DFT results

vdW-DF-cx predicts that a 2D sheet of Cu2Sb2Se5 has a workfunction of 5.02 eV.

DFT (PBEsol) predicts that orthorhombic AlGa5Sb6 (C222) (remark: doubtful: it includes the strain energy of another functional's geometry) has a formation energy from the elements of -0.10 eV/atom.